DFT results

When gaseous SiCl2(OMe) (name: dichloro(methoxo)silicon) is calculated with ωB97X-D3(BJ), the E$_{ZPE}$ is 1.263 eV, the lowest harmonic wavenumber ν̃_min is 64 cm⁻¹ and the highest normal-mode frequency (harmonic) is 3162 cm⁻¹. We ran RPBE//rev-vdW-DF2 on the elementary step AlH(CH$_{3}$)$_{2}$I(ads) + Cu(ads) → Al(CH$_{3}$)$_{2}$I(ads) + CuH(ads) on θ-CuAl$_{2}$(001) with Al termination (remark: the surface itself rearranges; only an estimate, as no saddle converged) and found that its activation energy E$_{a}$ (reference: reactants adsorbed separately) is 1.02 eV. When F on O's site next to a vacancy of O in monoclinic HfO2 (P21/c) (on the O site with 3 Hf neighbours at a mean 2.08 Å and the O site with 3 Hf neighbours at a mean 2.08 Å, net spin 1 μB at charge +2 and 0 μB at charge +1, in a metastable form at charge +1) is calculated with DD-r2SCAN + one-dimensional multiphonon theory with HSE06 coupling (remark: the pair isn't bound at some charges; other routes probably dominate; such values missed their lab check badly, and real capture can be far faster), the electron capture cross-section σ$_{n}$ at 300 K via direct multiphonon emission, defect charge q = +2 before capture is 1.2e-18 cm². We ran rev-vdW-DF2 on Zn in place of one W atom 3.1 Å below the W(100) surface and found that its Zn height above the topmost atoms of the clean surface is -3.11 Å, its off-centre displacement of the zinc atom is 0.04 Å, its shortest Zn–W distance is 2.71 Å, its net Bader charge of Zn is 0.02 e and its maximum displacement of the host atoms is 0.08 Å. When the etch step (*Ge)2SiF2 + F(g) → (*Ge)SiF3 + *Ge• (F• breaking the Si-Ge back bond, from the Si side; once the site has reacted with 1 F2; Ge in place of two of the site's Si neighbours) on Si(100)-(2×1) slab fully F-capped at the dimers, one F per dimer atom (1.18 nm² cell) is calculated with rev-vdW-DF2//r2SCAN+rVV10 (remark: not checked against measurements; its electronic state is in doubt; the path was followed in a higher electronic state), the reaction energy referenced to the separated reactants is -4.33 eV. When a rearranged configuration of a-Si$_{3}$N$_{4}$ with surface NH$_{2}$ and NH after Br-for-NH$_{2}$ substitution at 0.9 nm⁻² (1.16 nm² cell) is calculated with r2SCAN+rVV10 (remark: from a provisional projection; one patch of a glass that a learned potential made), the average ICOHP of the Br-Si bonds for added Br coordinated to 1 Si is -5.60 eV and the mean Br-Si bond order (ICOBI) for added Br bonded to 1 Si is 0.73. We ran scalar-relativistic MP2 on an isolated neutral Ru–Pd atom pair (lowest electronic state found, head-on collision, by centre-of-mass energy) (remark: not checked against measurements) and found that its classical turning point at 30 eV is 1.379 Å, its classical turning point at 100 eV is 1.136 Å, its classical turning point at 300 eV is 0.916 Å, its classical turning point at 1000 eV is 0.693 Å and its classical turning point at 3000 eV is 0.4947 Å. When a Si atom (bonded to 2 O at 1.67 Å, 1 B at 1.94 Å and 1 Ge at 2.42 Å; bonded to the added B; 0.5 Å into the amorphous SiO2 from the interface) at a Si dangling bond (backed by two Si and one Ge, a centre of the Pb family) with B in place of the Si (charge -1; spin moment 1 μB; 1.1 Å into the Si0.5Ge0.5 from the interface) in a stack of SiO$_{2}$-capped Si$_{0.5}$Ge$_{0.5}$(001) pseudomorphically strained to silicon is calculated with PBEsol ΔSCF on HSE06 geometries (remark: atoms' shifts narrowly missed their lab check; one small model of the interface; the alloy is an ordered stand-in; the mean of any spin-split line; the frozen core made Si's shifts 12% too large in test molecules; includes this model's interface dipole), the Si 2p binding energy shift referenced to the average in the interior of defect-free Si$_{0.5}$Ge$_{0.5}$ is 0.98 eV. We ran r2SCAN+rVV10 on Sr-substituted Pbca HfO$_{2}$ (antipolar orthorhombic), Sr/(all cations) = 3.12%, compensating O vacancy site fraction = 1.56% (clamped to the polar phase's (111) plane at +2% biaxial strain, in its own lowest orientation, one quasi-random Hf31SrO63 cell) and found that its effective coordination number (ECN) of Sr is 6.6, its average bond length l$_{av}$ of Sr is 2.485 Å, its effective coordination number (ECN) of Hf is 6.6, its average bond length l$_{av}$ of Hf is 2.142 Å, its effective coordination number (ECN) of O is 3.3 and its average bond length l$_{av}$ of O is 2.142 Å. We ran PBEsol + Boltzmann transport on Rh2P (Fm-3m) (remark: the same calculation in r2SCAN missed its lab check) and found that its electron mean free path at 295 K, ρλ/ρ$_{ph}$ is 25.0 nm and its current-weighted electron MFP at 295 K is 25.5 nm. We ran RPBE-D3//r2SCAN+rVV10 on 4-methylamino-3-penten-2-one adsorbed on α-cristobalite SiO2(101) with 4.9 single silanols per nm² (coverage 0.61 per nm², intact) (remark: the same calculation in r2SCAN+rVV10 missed its lab check) and found that its energy of adsorption, negative when adsorption is favorable is -1.10 eV. When a single Cl atom on freestanding graphene with one C monovacancy is calculated with r2SCAN+rVV10 (remark: r2SCAN+rVV10 missed the one such barrier measured), the transition-state energy E$_{TS}$ for penetration (isolated-atom reference) is 1.12 eV and the energy relative to ½ Cl2 (at the transition state for passing through) is 2.41 eV. We ran r2SCAN-D4//ωB97X-D3(BJ) on the vapor-phase elimination of atomic Br from InBr$_{3}$ to give InBr$_{2}$ (remark: not checked against measurements) and found that its BDE at 0 K is 3.12 eV. When gaseous GaH2(NHtBu) (name: (tert-butylamido)dihydridogallium) is calculated with ωB97X-D3(BJ), the centre-to-ligand Ga–H distance is 1.564 Å, the Ga–N distance is 1.816 Å, the bond angle ∠(H–Ga–H) is 125 degrees, the minimum bond angle θ(H–Ga–N) is 114 degrees and the ∠(H–Ga–N)_max is 121 degrees. When an O vacancy holding one H (charge 0; as H on metal; the missing O was bonded to 1 In and 2 Zn; nearest metals Zn at 1.8 Å, Zn at 2.2 Å, Zn at 2.8 Å, In at 3.0 Å and Zn at 3.3 Å) in a-In–Ga–Zn–O with cation ratio In:Ga:Zn = 1:1:2 is calculated with HSE06 on r2SCAN geometries (remark: not checked against measurements; a learned potential made the glass; it may ionize in a larger cell; this form is never the stable one in HSE06), the root-mean-square width of the entire electron spin resonance spectrum arising from indium, gallium and hydrogen hyperfine interactions is 295.5 mT, the rms EPR linewidth ΔB$_{rms}$ (whole pattern, In, Ga and H hyperfine structure, top-contributing nucleus left out) is 112.0 mT and the PR_spin (fraction of cell, ≈160 atoms) is 0.048. When a Zn atom (bonded to 4 O; 3.42 Å from the defect) at an O vacancy (charge +2; the missing O was bonded to 4 Zn; nearest metals Zn at 2.2 Å, Zn at 2.6 Å, Zn at 3.0 Å, Ga at 3.1 Å and Zn at 3.2 Å) in amorphous Ga-Zn-O with Ga:Zn = 1:2 is calculated with LAK on r2SCAN geometries (remark: such values missed their lab check; a learned potential made the glass), the ⁶⁷Zn quadrupolar coupling constant C_Q is 18.2 MHz. When a substrate-free Hf$_{0.5}$Zr$_{0.5}$O$_{2}$ film 6 cation layers thick, cut parallel to the (001) plane of the tetragonal P42/nmc crystal (indexed on a 3.6 × 3.6 × 5.2 Å cell, Hf and Zr in alternate planes, with 1 H2O taken up on each face per 26 Å² cell) is calculated with HSE06 on r2SCAN+rVV10 geometries (remark: the same calculation in r2SCAN+rVV10 missed its lab check; the film left that phase as it relaxed, and what it became depends on the search), the ΔE per adsorbed H$_{2}$O with respect to the clean film (negative when adsorption is favored) is -1.802 eV. We ran ωB97M-V//ωB97X-D3(BJ) on the gas-phase dissociative electron attachment e⁻ + AlCl2(NMe2) → AlCl(NMe2)⁻ + Cl (remark: not checked against measurements) and found that its thermodynamic threshold (T = 0 K) is 3.35 eV. When the Σ11 (113)[1-10] symmetric tilt grain boundary in CsCl-type RuAl is calculated with DFT (PBEsol) (remark: not checked against measurements), the ideal work of separation is 4.14 J m-2. We ran CCSD(T)//PBE0-D3(BJ) on the gas-phase reaction SiMe3(NMe2) → SiMe2(NMe2) + Me and found that its bond dissociation enthalpy (BDE) at 298 K is 375.5 kJ/mol. We ran transition-state theory on r2SCAN+rVV10 on the reaction Mo(NtBu)2(NMe2)2 → C12H29MoN4* + H* (by C-H scission; Mo(NtBu)2(NMe2)2 = bis(tert-butylimido)bis(dimethylamido)molybdenum) on bare molybdenum(110) (1.54 nm² cell, gas at 10 Pa) (remark: this method missed its lab check on sticking probabilities; a lower path may exist; with estimated vibrations) and found that its log₁₀ of the net reaction rate per surface site (s⁻¹) at 150 °C, side reactions ignored is 4.0, its log₁₀ of the net reaction rate per surface site (s⁻¹) at 250 °C, side reactions ignored is 4.1, its log₁₀ of the net reaction rate per surface site (s⁻¹) at 350 °C, side reactions ignored is 4.1 and its log₁₀ of the net reaction rate per surface site (s⁻¹) at 450 °C, side reactions ignored is 4.0. We ran r2SCAN meta-GGA on Ga/Ta co-doped tetragonal Hf$_{0.5}$Zr$_{0.5}$O$_{2}$ (P42/nmc) with 3.12% Ga and 3.12% Ta on the cation sites (stress-free, one quasi-random Hf15Zr15GaTaO64 cell) (remark: not checked against measurements) and found that its smallest pseudocubic lattice constant is 5.069 Å, its length of the middle pseudocubic axis is 5.070 Å and its long-axis lattice parameter of the pseudocubic cell is 5.220 Å. When an O atom (bonded to 2 In and 2 Zn; 2.80 Å from the defect) at an O vacancy (charge +2; the missing O was bonded to 2 In and 2 Zn; nearest metals Zn at 2.3 Å, In at 2.4 Å, Zn at 2.5 Å, In at 2.6 Å and Zn at 3.0 Å) in a-In–Ga–Zn–O with cation ratio In:Ga:Zn = 5:1:6 is calculated with LAK on r2SCAN geometries (remark: such values missed their lab check; a learned potential made the glass), the ¹⁷O quadrupole coupling C_Q (eQV_zz/h) is -1.97 MHz. When the C$_\text{O}$–N$_\text{O}$ center in monoclinic gallia (charge -1, on the O site with 3 Ga at 1.84 to 1.94 Å, atom: C with 1 N at 1.56 Å and 3 Ga at 1.93 to 1.97 Å, part of the defect) is calculated with HSE06 ΔSCF on r2SCAN geometries (remark: such values missed their lab check), the ΔE$_{B}$(C 1s) relative to C_i (q = +4) is -9.94 eV.